With PBE0@PBE, we obtain for monoclinic KH2PO3S (space group Cm, monoclinic) a theoretical band gap of 6.8 eV.
Calculations on rhombohedral ZrHfCN (space group R3m, rhombohedral) with DFT-PBE yield a near-Fermi-level density of states (DOS, window half-width ≈ 0.2 eV) of 0.244 states/eV per atom and an average Fermi velocity of 8.329 10⁵ m/s.
With DFT-PBE, we obtain for tetragonal MnAu2 (space group I4/mmm, tetragonal) (with the lattice vectors of BeAu2) a mean nearest-neighbor separation of 2.626 Å and a Mn-site bond length averaged over the 8 nearest neighbours of 2.626 Å.
Calculations on orthorhombic Na2LiS3 (space group Amm2, orthorhombic) (at 3 gigapascals) with DFT-PBE yield an atomic volume of 19 Å^3/atom.